Computed values

optB86b-vdW on r2SCAN geometries run on TiSi (Pnma), Cd dopant on a Ti site (CdTi) (remark: not checked against measurements) finished: defect formation energy of dissolved Cd, chemical potentials fixed by bulk Cd and bulk Ti = 3.77 eV
PBEsol on r2SCAN geometries run on WC (P-6m2), interstitial Rh (remark: not checked against measurements) finished: solution energy of Rh relative to bulk Rh = 10.66 eV
optB86b-vdW on r2SCAN geometries run on ZrSi2 (Cmcm), Sn dopant on a Si site (SnSi), lowest-energy inequivalent site (remark: not checked against measurements) finished: defect formation energy of dissolved Sn, chemical potentials fixed by bulk Sn and bulk Si = 0.67 eV
optB86b-vdW on r2SCAN geometries run on TiN (Fm-3m), Re at an interstitial site (Re_i) (remark: not checked against measurements) finished: solution energy of Re relative to bulk Re = 10.85 eV
PBEsol on r2SCAN geometries run on Pt atom dissolved interstitially in amorphous TaB2, relaxation started from the biggest holes in the network, averaged over sites (remark: not checked against measurements; a learned potential made the glass) finished: solution energy relative to bulk Pt = 0.26 eV
RPBE on r2SCAN geometries run on NbAl3 (I4/mmm), Sc on Al's site, the lowest of the inequivalent sites, rich limits set by the pure elements or spontaneous vacancies, ignoring other compounds (remark: not checked against measurements) finished: solution energy of Sc under Nb-rich conditions, relative to bulk Sc = 0.05 eV, solution energy of Sc under Al-rich conditions, relative to bulk Sc = 0.61 eV
optB86b-vdW on r2SCAN geometries run on Ti5Si3 (P63/mcm), Cd on Ti's site, the lowest of the inequivalent sites (remark: not checked against measurements) finished: defect formation energy of dissolved Cd, chemical potentials fixed by bulk Cd and bulk Ti = 1.85 eV
r2SCAN run on Rh atom dissolved interstitially in amorphous Ga2O3, in the 0 charge state, mean over the most stable site of each cell (remark: not checked against measurements; a learned potential made the glass; charge or spin leaves the guest in some cells) finished: solution energy relative to bulk Rh = 1.85 eV, solution energy relative to a free rhodium atom = -3.55 eV
PBE0-D3(BJ) on r2SCAN+rVV10 geometries run on low-k organosilicate glass (SiCOH) with a 1:1 CH3:Si ratio (Si22C22O33H66 supercell), one NO molecule, most favorable site in one cell, center to nearest glass atom 2.16 Å before insertion, shortest contact after insertion 2.45 Å for N–H (remark: not checked against measurements; the glass is a bond-switching model; the search can miss sites where the gas takes an electron or reacts) finished: binding energy of the dissolved species in the host (free gas as zero, negative if bound) = -0.17 eV
r2SCAN run on RhSi (Pnma), Mn dopant on a Si site (MnSi) (remark: not checked against measurements) finished: defect formation energy of dissolved Mn, chemical potentials fixed by bulk Mn and bulk Si = 1.95 eV
PBEsol on r2SCAN geometries run on Nb2N (P-31m), Sb on Nb's site, rich limits set by the pure elements or spontaneous vacancies, ignoring other compounds (remark: not checked against measurements) finished: solution energy of Sb under Nb-rich conditions, relative to bulk Sb = 3.69 eV, solution energy of Sb under N-rich conditions, relative to bulk Sb = 2.09 eV
RPBE on r2SCAN geometries run on WN (Pm-3m), Os on W's site (remark: not checked against measurements) finished: defect formation energy of dissolved Os, chemical potentials fixed by bulk Os and bulk W = 1.69 eV
optB86b-vdW on r2SCAN geometries run on ZrC (Fm-3m), Ir dopant on a Zr site (IrZr), Δμi ≤ 0 and vacancy E_f ≥ 0 as the only bounds on the rich limits, no limits from other compounds (remark: not checked against measurements) finished: solution energy of Ir under Zr-rich conditions, relative to bulk Ir = 3.71 eV, solution energy of Ir under C-rich conditions, relative to bulk Ir = 2.52 eV
DD-PBE0 on r2SCAN geometries run on Fe atom dissolved interstitially in amorphous InGaZnO4, q = +3 e, Fermi level in mid-gap, arithmetic mean over the global-minimum sites of the cells (remark: not checked against measurements; a learned potential made the glass) finished: solution energy relative to a free iron atom = -7.37 eV
r2SCAN+rVV10 on rescaled r2SCAN geometries run on HfN (Fm-3m), Cl bound to the Hf vacancy, 6 N and 4 Hf around the Cl atom, energy to form the vacancy counted, Cl2 gas as the Cl source, removed Hf placed in a pure Hf reservoir (remark: not checked against measurements) finished: solution energy without ZPE correction = 4.77 eV, heat of solution with the ZPE correction calculated in r2SCAN = 4.81 eV
PBEsol on rescaled r2SCAN geometries run on Al3Ru2 (I4/mmm), Br bound to the Ru vacancy, Br coordination: 4 Ru + 5 Al, one Al shifted from Al site to Ru site, includes vacancy creation, Br source: HBr (H2 evolved), reference for removed Ru: pure element (remark: not checked against measurements) finished: solution energy without ZPE correction = 4.13 eV, heat of solution with the ZPE correction calculated in r2SCAN = 4.14 eV
r2SCAN+rVV10 run on amorphous Si52N56H16 (a model of Si-rich SiN:H at 13 at.% H concentration), one H2 molecule, most stable location in one simulation box, center-to-nearest-atom distance in undisturbed glass: 2.18 Å, shortest H···H contact: 2.05 Å (remark: not checked against measurements; the glass is a bond-switching model) finished: binding energy of the dissolved species in the host (free gas as zero, negative if bound) = -0.10 eV, vibrational zero-point contribution to the solution energy E_sol = 0.10 eV
HSE06 on r2SCAN geometries run on Pd_i in a-SiN:H ([H] = 20 at.%), q = +2 e, Fermi level in mid-gap, arithmetic mean over the global-minimum sites of the cells (remark: not checked against measurements; the glass is a bond-switching model; the guest binds to a flaw of the glass in some cells) finished: solution energy relative to a free palladium atom = 0.01 eV
optB86b-vdW on r2SCAN geometries run on IrO2 (P42/mnm), Zr dopant on an Ir site (ZrIr), Δμi ≤ 0 and vacancy E_f ≥ 0 as the only bounds on the rich limits, no limits from other compounds (remark: not checked against measurements) finished: solution energy of Zr under Ir-rich conditions, relative to bulk Zr = -6.83 eV, solution energy of Zr under O-rich conditions, relative to bulk Zr = -9.67 eV
RPBE on r2SCAN geometries run on MoP (P-6m2), Os dopant on a P site (OsP) (remark: not checked against measurements) finished: defect formation energy of dissolved Os, chemical potentials fixed by bulk Os and bulk P = 4.67 eV
PBEsol on r2SCAN geometries run on an extra Ru atom in amorphous Sc2O3, charge -1, Fermi level at mid-gap, mean over cells' lowest sites (remark: not checked against measurements; a learned potential made the glass) finished: solution energy relative to bulk Ru = 4.64 eV, solution energy relative to a free ruthenium atom = -3.12 eV
r2SCAN+rVV10 run on ZrSiO4 with an amorphous structure, one N2 molecule, most favorable site in one cell, center to nearest glass atom 2.25 Å before insertion, shortest contact after insertion 2.49 Å for N–O (remark: not checked against measurements; a learned potential made the glass) finished: binding energy of the dissolved species in the host (free gas as zero, negative if bound) = 0.26 eV, vibrational zero-point contribution to the solution energy E_sol = 0.07 eV
r2SCAN run on Rh atom dissolved interstitially in amorphous SrTiO3, q = +3 e, Fermi level in mid-gap, arithmetic mean over the global-minimum sites of the cells (remark: not checked against measurements; a learned potential made the glass) finished: solution energy relative to bulk Rh = 2.12 eV, solution energy relative to a free rhodium atom = -3.29 eV
RPBE on r2SCAN geometries run on Hf atom dissolved interstitially in amorphous Pd80Si20, relaxation started from the biggest holes in the network, averaged over sites (remark: not checked against measurements; a learned potential made the glass) finished: solution energy relative to bulk Hf = -1.52 eV